crystal	symmetry	method	result
HfSn2S5Se	P3m1	r2SCAN+D3(BJ)	electron effective mass 0.51 mₑ
perovskite KMgF3	-	GW (G₀W₀@PBE)	theoretical minimum direct band gap 11.63 eV